| formula | symmetry | system | functional | result |
|---|---|---|---|---|
| Rb2SrZn2S4 | C2/m | - | DFT-PBEsol | density 3.711 g cm⁻³; average nearest-neighbour interatomic distance 2.603 Å; unit cell dimension a 15.62 Å; b lattice parameter 4.028 Å; c-axis length 7.891 Å; conventional unit cell angle β 111.1 ° |
| tetragonal Ag4 O4 S4 Sb1 Y3 | I4mm | - | DFT (r2SCAN) | density 6.181 g cm⁻³; average nearest-neighbour interatomic distance 2.434 Å; unit cell dimension a 5.475 Å; c-axis length 18.15 Å; average Y-site bond length (4 nearest neighbors) 2.275 Å |
| half-Heusler TiPtGe | F-43m | +0.75% [110] uniaxial strain | hybrid DFT (HSE06) | density 10.02 g cm⁻³; average nearest-neighbour interatomic distance 2.566 Å; shortest bond length from Pt to its first coordination sphere 2.566 Å; maximum first-shell Pt–neighbour separation r_max 2.574 Å; average transverse strain -0.227 % |
| trigonal Nb2 S6 Se4 Sn3 | P3m1 | - | r2SCAN+rVV10 | density 5.105 g cm⁻³; average nearest-neighbour interatomic distance 2.571 Å; unit cell dimension a 3.613 Å; c-axis length 30.22 Å; average Nb-site bond length (6 nearest neighbors) 2.575 Å |